Relaxed structures from a DFT study of Ni on Cu's site at the 1/2⟨110⟩ 60° dislocation in Cu (Fm-3m)

They can include metastable forms and reference structures, such as a clean host or a free molecule. Learned potentials proposed many of the starting structures, and made any amorphous part.

The defect in the dipole's cell (Cu629Ni), relaxed in PBEsol with the first 420 atoms held:
630
Lattice="38.3183 0 -0.6299 1.134 24.7042 0.6525 0 0 7.559" pbc="T T T"
Cu 37.302 9.267 -0.253
Cu 19.851 2.97 -0.183
Cu 34.447 11.239 -0.177
Cu 31.819 0.883 -0.057
Cu 24.316 2.868 -0.147
Cu 28.772 2.868 -0.083
Cu 25.798 4.902 -0.086
Cu 21.376 4.965 -0.121
Cu 16.905 5.121 -0.135
Cu 22.924 6.986 -0.073
Cu 27.272 6.958 -0.053
Cu 31.613 7.018 -0.056
Cu 18.603 7.118 -0.092
Cu 35.933 7.139 -0.117
Cu 33.022 9.123 -0.106
Cu 36.321 1.027 0.007
Cu 33.232 2.956 -0.027
Cu 37.722 3.107 0.033
Cu 30.205 4.933 -0.049
Cu 34.618 5.036 -0.019
Cu 1.882 7.311 0.271
Cu 34.638 21.572 0.59
Cu 36.044 23.65 0.636
Cu 2.519 1.179 0.718
Cu 0.779 5.183 0.729
Cu 37.773 19.651 0.664
Cu 39.147 21.733 0.676
Cu 3.948 3.23 0.837
Cu 36.519 17.538 0.844
Cu 7.054 1.239 0.867
Cu 38.01 13.446 0.908
Cu 16.083 1.089 0.986
Cu 11.574 1.232 0.953
Cu 8.514 3.272 1.002
Cu 5.376 5.264 1.049
Cu 36.582 11.314 0.997
Cu 35.155 15.408 1.004
Cu 22.087 2.905 1.091
Cu 26.544 2.857 1.143
Cu 17.604 3.058 1.067
Cu 13.071 3.241 1.051
Cu 19.151 5.034 1.129
Cu 14.624 5.216 1.125
Cu 9.965 5.306 1.124
Cu 38.073 7.225 1.056
Cu 35.164 9.186 1.094
Cu 33.741 13.292 1.095
Cu 29.57 0.842 1.157
Cu 34.068 0.947 1.237
Cu 31.001 2.902 1.207
Cu 23.59 4.921 1.154
Cu 28.002 4.907 1.194
Cu 32.408 4.977 1.225
Cu 20.756 7.04 1.176
Cu 25.098 6.959 1.198
Cu 29.444 6.98 1.209
Cu 33.777 7.071 1.185
Cu 16.478 7.215 1.163
Cu 8.213 7.37 1.197
Cu 12.332 7.409 1.169
Cu 30.876 9.075 1.191
Cu 13.807 9.441 1.219
Cu 9.595 9.493 1.25
Cu 32.311 11.181 1.15
Cu 35.471 3.026 1.258
Cu 36.843 5.107 1.274
Cu 5.38 9.435 1.33
Cu 6.79 11.538 1.327
Cu 15.279 11.455 1.26
Cu 11.032 11.574 1.276
Cu 8.23 13.638 1.325
Cu 12.496 13.624 1.302
Cu 9.696 15.72 1.333
Cu 6.839 17.767 1.347
Cu 3.883 19.775 1.335
Cu 2.234 23.81 1.326
Cu 4.005 7.338 1.35
Cu 2.533 11.462 1.442
Cu 3.964 13.57 1.393
Cu 1.111 15.571 1.445
Cu 5.401 15.675 1.358
Cu 2.503 17.683 1.365
Cu 11.186 17.778 1.36
Cu 8.288 19.837 1.367
Cu 12.703 19.811 1.406
Cu 5.296 21.849 1.355
Cu 9.753 21.882 1.421
Cu 6.732 23.905 1.412
Cu 1.119 9.351 1.524
Cu 14.21 21.822 1.469
Cu 15.713 23.815 1.548
Cu 11.227 23.913 1.505
Cu 0.26 1.11 1.93
Cu 35.528 19.575 1.856
Cu 36.899 21.653 1.904
Cu 33.785 23.576 1.852
Cu 38.3 23.733 1.927
Cu 1.669 3.186 1.986
Cu 38.663 17.619 2.031
Cu 4.785 1.219 2.052
Cu 9.318 1.248 2.18
Cu 13.827 1.177 2.232
Cu 6.231 3.251 2.2
Cu 3.078 5.236 2.17
Cu 38.716 11.397 2.162
Cu 37.29 15.494 2.156
Cu 34.39 17.446 2.242
Cu 19.851 2.97 2.336
Cu 15.343 3.156 2.32
Cu 10.794 3.279 2.294
Cu 37.302 9.267 2.267
Cu 34.447 11.239 2.343
Cu 35.876 13.363 2.262
Cu 24.316 2.868 2.373
Cu 28.772 2.868 2.437
Cu 25.798 4.902 2.434
Cu 21.376 4.965 2.399
Cu 16.905 5.121 2.384
Cu 7.662 5.286 2.365
Cu 12.299 5.29 2.387
Cu 22.924 6.986 2.447
Cu 18.603 7.118 2.427
Cu 35.933 7.139 2.403
Cu 14.389 7.326 2.424
Cu 10.282 7.41 2.438
Cu 33.022 9.123 2.414
Cu 31.819 0.883 2.463
Cu 36.321 1.027 2.526
Cu 33.232 2.956 2.492
Cu 30.205 4.933 2.47
Cu 34.618 5.036 2.501
Cu 27.272 6.958 2.466
Cu 31.613 7.018 2.463
Cu 6.117 7.343 2.503
Cu 15.915 9.339 2.473
Cu 7.49 9.461 2.54
Cu 11.7 9.499 2.49
Cu 13.156 11.537 2.525
Cu 37.722 3.107 2.552
Cu 4.665 11.505 2.634
Cu 8.911 11.566 2.556
Cu 6.098 13.609 2.611
Cu 10.362 13.648 2.569
Cu 7.548 15.706 2.6
Cu 11.843 15.705 2.593
Cu 4.669 17.732 2.61
Cu 13.359 17.744 2.632
Cu 9.011 17.784 2.611
Cu 1.675 19.72 2.579
Cu 6.086 19.815 2.609
Cu 10.493 19.836 2.647
Cu 3.066 21.799 2.589
Cu 7.524 21.876 2.647
Cu 4.482 23.87 2.623
Cu 3.256 9.406 2.669
Cu 1.828 13.517 2.715
Cu 3.254 15.63 2.651
Cu 11.98 21.866 2.709
Cu 8.982 23.918 2.724
Cu 1.882 7.311 2.79
Cu 13.468 23.881 2.791
Cu 34.638 21.572 3.11
Cu 2.519 1.179 3.238
Cu 0.779 5.183 3.249
Cu 37.773 19.651 3.183
Cu 39.147 21.733 3.195
Cu 36.044 23.65 3.156
Cu 7.054 1.239 3.387
Cu 3.948 3.23 3.357
Cu 38.01 13.446 3.427
Cu 36.519 17.538 3.364
Cu 16.083 1.089 3.505
Cu 11.574 1.232 3.472
Cu 8.514 3.272 3.521
Cu 36.582 11.314 3.517
Cu 35.155 15.408 3.524
Cu 22.087 2.905 3.61
Cu 17.604 3.058 3.587
Cu 13.071 3.241 3.571
Cu 19.151 5.034 3.649
Cu 14.624 5.216 3.644
Cu 5.376 5.264 3.569
Cu 9.965 5.306 3.644
Cu 38.073 7.225 3.576
Cu 35.164 9.186 3.614
Cu 33.741 13.292 3.615
Cu 29.57 0.842 3.676
Cu 26.544 2.857 3.662
Cu 31.001 2.902 3.727
Cu 23.59 4.921 3.674
Cu 28.002 4.907 3.713
Cu 32.408 4.977 3.744
Cu 20.756 7.04 3.696
Cu 25.098 6.959 3.718
Cu 29.444 6.98 3.729
Cu 33.777 7.071 3.705
Cu 16.478 7.215 3.683
Cu 8.213 7.37 3.717
Cu 12.332 7.409 3.689
Cu 30.876 9.075 3.711
Cu 13.807 9.441 3.739
Cu 32.311 11.181 3.669
Cu 34.068 0.947 3.757
Cu 35.471 3.026 3.777
Cu 36.843 5.107 3.793
Cu 5.38 9.435 3.849
Cu 9.595 9.493 3.769
Cu 6.79 11.538 3.847
Cu 15.279 11.455 3.779
Cu 11.032 11.574 3.796
Cu 8.23 13.638 3.844
Cu 12.496 13.624 3.822
Cu 2.234 23.81 3.846
Cu 4.005 7.338 3.87
Cu 3.964 13.57 3.913
Cu 5.401 15.675 3.878
Cu 9.696 15.72 3.853
Cu 2.503 17.683 3.885
Cu 6.839 17.767 3.866
Cu 11.186 17.778 3.88
Cu 3.883 19.775 3.854
Cu 8.288 19.837 3.887
Cu 12.703 19.811 3.925
Cu 5.296 21.849 3.875
Cu 9.753 21.882 3.941
Cu 6.732 23.905 3.932
Cu 1.119 9.351 4.043
Cu 2.533 11.462 3.961
Cu 1.111 15.571 3.965
Cu 14.21 21.822 3.989
Cu 11.227 23.913 4.024
Cu 15.713 23.815 4.068
Cu 0.26 1.11 4.449
Cu 35.528 19.575 4.376
Cu 36.899 21.653 4.424
Cu 33.785 23.576 4.372
Cu 38.3 23.733 4.447
Cu 1.669 3.186 4.505
Cu 38.663 17.619 4.55
Cu 4.785 1.219 4.571
Cu 9.318 1.248 4.7
Cu 6.231 3.251 4.719
Cu 3.078 5.236 4.69
Cu 38.716 11.397 4.681
Cu 37.29 15.494 4.676
Cu 13.827 1.177 4.751
Cu 15.343 3.156 4.84
Cu 10.794 3.279 4.814
Cu 37.302 9.267 4.786
Cu 35.876 13.363 4.781
Cu 34.39 17.446 4.762
Cu 24.316 2.868 4.892
Cu 19.851 2.97 4.856
Cu 21.376 4.965 4.919
Cu 16.905 5.121 4.904
Cu 7.662 5.286 4.885
Cu 12.299 5.29 4.907
Cu 18.603 7.118 4.947
Cu 35.933 7.139 4.922
Cu 14.389 7.326 4.943
Cu 33.022 9.123 4.934
Cu 34.447 11.239 4.862
Cu 31.819 0.883 4.982
Cu 36.321 1.027 5.046
Cu 28.772 2.868 4.956
Cu 33.232 2.956 5.012
Cu 25.798 4.902 4.953
Cu 30.205 4.933 4.99
Cu 34.618 5.036 5.02
Cu 22.924 6.986 4.966
Cu 27.272 6.958 4.986
Cu 31.613 7.018 4.983
Cu 6.117 7.343 5.022
Cu 10.282 7.41 4.958
Cu 15.915 9.339 4.992
Cu 11.7 9.499 5.01
Cu 13.156 11.537 5.045
Cu 37.722 3.107 5.072
Cu 7.49 9.461 5.06
Cu 8.911 11.566 5.076
Cu 6.098 13.609 5.131
Cu 10.362 13.648 5.089
Cu 7.548 15.706 5.12
Cu 11.843 15.705 5.113
Cu 4.669 17.732 5.129
Cu 9.011 17.784 5.13
Cu 1.675 19.72 5.099
Cu 6.086 19.815 5.129
Cu 3.066 21.799 5.109
Cu 4.482 23.87 5.142
Cu 3.256 9.406 5.188
Cu 4.665 11.505 5.153
Cu 1.828 13.517 5.234
Cu 3.254 15.63 5.17
Cu 13.359 17.744 5.151
Cu 10.493 19.836 5.167
Cu 7.524 21.876 5.167
Cu 11.98 21.866 5.229
Cu 8.982 23.918 5.244
Cu 1.882 7.311 5.31
Cu 13.468 23.881 5.311
Cu 34.638 21.571 5.63
Cu 37.773 19.651 5.703
Cu 39.147 21.733 5.715
Cu 36.044 23.65 5.675
Cu 2.519 1.179 5.758
Cu 0.779 5.183 5.768
Cu 7.054 1.239 5.907
Cu 3.948 3.23 5.877
Cu 38.01 13.446 5.947
Cu 36.519 17.538 5.883
Cu 16.083 1.089 6.025
Cu 11.574 1.232 5.992
Cu 8.514 3.272 6.041
Cu 36.582 11.314 6.036
Cu 35.155 15.408 6.043
Cu 22.087 2.905 6.13
Cu 17.604 3.058 6.107
Cu 13.071 3.241 6.09
Cu 5.376 5.264 6.088
Cu 38.073 7.225 6.096
Cu 35.164 9.186 6.133
Cu 33.741 13.292 6.134
Cu 29.57 0.842 6.196
Cu 26.544 2.857 6.182
Cu 31.001 2.902 6.247
Cu 23.59 4.921 6.194
Cu 28.002 4.907 6.233
Cu 19.151 5.034 6.168
Cu 14.624 5.216 6.164
Cu 9.965 5.306 6.164
Cu 20.756 7.04 6.215
Cu 25.098 6.959 6.237
Cu 29.444 6.98 6.249
Cu 33.777 7.071 6.224
Cu 16.478 7.215 6.202
Cu 8.213 7.37 6.236
Cu 12.332 7.409 6.209
Cu 30.876 9.075 6.231
Cu 32.311 11.181 6.189
Cu 34.068 0.947 6.277
Cu 35.471 3.026 6.297
Cu 32.408 4.977 6.264
Cu 36.843 5.107 6.313
Cu 13.807 9.441 6.258
Cu 9.595 9.493 6.289
Cu 15.279 11.455 6.299
Cu 11.032 11.574 6.316
Cu 12.496 13.624 6.342
Cu 4.005 7.338 6.389
Cu 5.38 9.435 6.369
Cu 6.79 11.538 6.367
Cu 3.964 13.57 6.433
Cu 8.23 13.638 6.364
Cu 5.401 15.675 6.397
Cu 9.696 15.72 6.373
Cu 2.503 17.683 6.404
Cu 6.839 17.767 6.386
Cu 11.186 17.778 6.4
Cu 3.883 19.775 6.374
Cu 8.288 19.837 6.406
Cu 12.703 19.811 6.445
Cu 5.296 21.849 6.395
Cu 2.234 23.81 6.365
Cu 2.533 11.462 6.481
Cu 1.111 15.571 6.484
Cu 14.21 21.822 6.509
Cu 9.753 21.882 6.461
Cu 6.732 23.905 6.452
Cu 11.227 23.913 6.544
Cu 1.119 9.351 6.563
Cu 15.713 23.815 6.588
Cu 35.528 19.575 6.895
Cu 36.899 21.653 6.944
Cu 33.785 23.576 6.892
Cu 0.26 1.11 6.969
Cu 1.669 3.186 7.025
Cu 38.3 23.733 6.966
Cu 4.785 1.219 7.091
Cu 38.663 17.619 7.07
Cu 9.318 1.248 7.22
Cu 6.231 3.251 7.239
Cu 3.078 5.236 7.209
Cu 38.716 11.397 7.201
Cu 37.29 15.494 7.196
Cu 13.827 1.177 7.271
Cu 10.794 3.279 7.334
Cu 35.876 13.363 7.301
Cu 34.39 17.446 7.281
Cu 15.343 3.156 7.359
Cu 7.662 5.286 7.405
Cu 12.299 5.29 7.426
Cu 6.117 7.343 7.542
Cu 14.389 7.326 7.463
Cu 10.282 7.41 7.478
Cu 15.915 9.339 7.512
Cu 11.7 9.499 7.53
Cu 7.49 9.461 7.58
Cu 13.156 11.537 7.565
Cu 8.911 11.566 7.595
Cu 10.362 13.648 7.61
Cu 7.548 15.706 7.64
Cu 11.843 15.705 7.633
Cu 4.669 17.732 7.649
Cu 1.675 19.72 7.619
Cu 6.086 19.815 7.648
Cu 3.066 21.799 7.628
Cu 3.256 9.406 7.708
Cu 4.665 11.505 7.673
Cu 6.098 13.609 7.651
Cu 3.254 15.63 7.69
Cu 13.359 17.744 7.671
Cu 9.011 17.784 7.651
Cu 10.493 19.836 7.686
Cu 7.524 21.876 7.688
Cu 11.98 21.866 7.75
Cu 4.482 23.87 7.662
Cu 1.828 13.517 7.754
Cu 8.982 23.918 7.763
Cu 13.468 23.881 7.83
Cu 18.339 0.991 -0.262
Cu 22.832 0.847 -0.23
Cu 27.319 0.822 -0.156
Cu 30.176 11.14 -0.063
Cu 31.608 13.244 -0.091
Cu 24.434 9.03 -0.036
Cu 28.729 9.04 -0.047
Cu 20.152 9.138 -0.045
Cu 25.911 11.093 -0.015
Cu 21.646 11.163 -0.004
Cu 23.116 13.194 0.03
Cu 27.36 13.181 -0.005
Cu 28.776 15.287 0.007
Cu 30.148 17.4 0.036
Cu 24.567 15.244 0.059
Cu 20.357 15.378 0.082
Cu 25.97 17.337 0.11
Cu 21.882 17.392 0.125
Cu 24.016 19.424 0.16
Cu 28.647 19.459 0.201
Cu 25.51 21.455 0.268
Cu 22.477 23.543 0.328
Cu 33.239 19.514 0.436
Cu 30.077 21.493 0.378
Cu 26.985 23.491 0.387
Cu 31.521 23.528 0.525
Cu 20.589 0.905 1.011
Cu 25.073 0.822 1.06
Cu 26.582 9.022 1.222
Cu 22.289 9.068 1.219
Cu 18.028 9.231 1.212
Cu 28.043 11.109 1.226
Cu 29.481 13.21 1.22
Cu 30.89 15.311 1.212
Cu 32.264 17.403 1.168
Cu 23.778 11.109 1.253
Cu 19.519 11.248 1.256
Cu 25.239 13.168 1.276
Cu 20.993 13.265 1.296
Cu 16.754 13.471 1.3
Cu 22.462 15.282 1.336
Cu 26.67 15.256 1.301
Cu 18.246 15.487 1.345
Cu 13.988 15.659 1.338
Cu 23.927 17.32 1.376
Cu 28.047 17.378 1.352
Cu 19.798 17.5 1.392
Cu 15.526 17.684 1.382
Cu 26.348 19.435 1.433
Cu 21.688 19.501 1.429
Cu 17.148 19.687 1.429
Cu 30.934 19.482 1.533
Cu 23.237 21.479 1.506
Cu 18.699 21.659 1.49
Cu 27.793 21.471 1.566
Cu 24.729 23.499 1.61
Cu 20.221 23.627 1.573
Cu 32.361 21.517 1.75
Cu 29.251 23.504 1.706
Cu 22.832 0.847 2.29
Cu 18.339 0.991 2.257
Cu 27.319 0.822 2.364
Cu 31.608 13.244 2.429
Cu 33.018 15.345 2.383
Cu 24.434 9.029 2.483
Cu 28.729 9.041 2.472
Cu 20.152 9.137 2.474
Cu 25.911 11.093 2.504
Cu 30.176 11.139 2.456
Cu 21.646 11.162 2.515
Cu 17.398 11.351 2.517
Cu 23.116 13.193 2.55
Cu 27.359 13.182 2.515
Cu 28.775 15.287 2.527
Cu 18.873 13.365 2.559
Cu 14.628 13.562 2.561
Cu 24.567 15.24 2.584
Cu 20.356 15.377 2.603
Cu 16.124 15.584 2.602
Cu 25.973 17.338 2.635
Cu 30.15 17.4 2.556
Cu 17.676 17.601 2.65
Cu 21.879 17.389 2.65
Cu 24.022 19.434 2.687
Cu 28.646 19.459 2.72
Cu 19.4 19.596 2.691
Cu 14.919 19.76 2.68
Cu 16.448 21.751 2.742
Cu 25.512 21.455 2.787
Cu 20.965 21.559 2.757
Cu 22.477 23.544 2.847
Cu 17.964 23.726 2.821
Cu 30.076 21.493 2.898
Cu 26.985 23.491 2.906
Cu 33.239 19.514 2.956
Cu 31.521 23.528 3.044
Cu 20.589 0.905 3.531
Cu 25.073 0.822 3.579
Cu 26.582 9.022 3.742
Cu 22.289 9.069 3.739
Cu 18.028 9.231 3.732
Cu 28.043 11.109 3.746
Cu 29.481 13.21 3.74
Cu 30.889 15.312 3.731
Cu 32.264 17.404 3.688
Cu 23.778 11.109 3.772
Cu 19.52 11.248 3.776
Cu 25.239 13.168 3.798
Cu 20.993 13.265 3.816
Cu 16.753 13.471 3.82
Cu 26.67 15.255 3.823
Cu 22.462 15.282 3.857
Cu 18.246 15.487 3.864
Cu 13.988 15.659 3.858
Cu 23.926 17.321 3.914
Cu 28.047 17.378 3.873
Cu 19.798 17.5 3.913
Cu 15.526 17.684 3.903
Cu 21.689 19.5 3.949
Cu 17.148 19.687 3.948
Cu 26.348 19.435 3.955
Cu 23.238 21.479 4.027
Cu 18.699 21.66 4.01
Cu 30.935 19.482 4.052
Cu 27.793 21.471 4.087
Cu 24.729 23.498 4.129
Cu 20.221 23.628 4.093
Cu 29.251 23.504 4.226
Cu 32.361 21.517 4.269
Cu 22.832 0.847 4.809
Cu 18.339 0.992 4.777
Cu 27.319 0.823 4.883
Cu 31.608 13.244 4.948
Cu 33.018 15.345 4.902
Cu 24.434 9.03 5.002
Cu 28.73 9.04 4.992
Cu 20.152 9.138 4.994
Cu 25.911 11.093 5.024
Cu 30.176 11.139 4.976
Cu 21.646 11.163 5.035
Cu 17.398 11.352 5.037
Cu 27.36 13.181 5.035
Cu 28.776 15.287 5.047
Cu 23.116 13.193 5.07
Cu 18.874 13.366 5.079
Cu 14.628 13.562 5.08
Cu 24.566 15.245 5.109
Cu 20.357 15.378 5.122
Cu 16.123 15.584 5.122
Cu 30.148 17.4 5.076
Cu 25.969 17.339 5.16
Cu 21.882 17.392 5.177
Cu 17.677 17.602 5.17
Cu 24.015 19.425 5.213
Cu 28.647 19.459 5.24
Cu 19.4 19.597 5.211
Cu 14.919 19.761 5.2
Cu 25.51 21.455 5.305
Cu 20.964 21.56 5.276
Cu 16.449 21.751 5.262
Cu 17.964 23.726 5.341
Cu 30.077 21.493 5.418
Cu 22.477 23.543 5.368
Cu 26.985 23.491 5.426
Cu 33.239 19.514 5.476
Cu 31.521 23.528 5.564
Cu 25.073 0.822 6.099
Cu 20.589 0.905 6.05
Cu 32.264 17.403 6.207
Cu 26.582 9.022 6.261
Cu 22.289 9.068 6.259
Cu 18.028 9.231 6.251
Cu 23.778 11.109 6.292
Cu 28.043 11.108 6.266
Cu 19.52 11.249 6.296
Cu 25.24 13.167 6.316
Cu 29.481 13.21 6.26
Cu 20.995 13.268 6.335
Cu 16.754 13.471 6.34
Cu 26.672 15.254 6.341
Cu 30.89 15.311 6.251
Cu 22.467 15.292 6.376
Cu 18.246 15.487 6.384
Cu 13.988 15.659 6.377
Ni 23.928 17.314 6.425
Cu 28.046 17.379 6.392
Cu 19.797 17.502 6.432
Cu 15.527 17.684 6.422
Cu 26.345 19.434 6.474
Cu 21.693 19.501 6.469
Cu 17.147 19.687 6.468
Cu 23.238 21.478 6.547
Cu 18.699 21.66 6.529
Cu 30.934 19.482 6.572
Cu 27.79 21.469 6.606
Cu 24.729 23.498 6.649
Cu 20.22 23.628 6.612
Cu 29.25 23.503 6.745
Cu 32.361 21.517 6.789
Cu 33.018 15.345 7.422
Cu 17.398 11.352 7.556
Cu 18.874 13.366 7.598
Cu 14.628 13.562 7.6
Cu 16.123 15.584 7.642
Cu 17.677 17.602 7.689
Cu 19.399 19.597 7.731
Cu 14.919 19.76 7.72
Cu 20.964 21.56 7.795
Cu 16.449 21.75 7.782
Cu 17.964 23.726 7.86
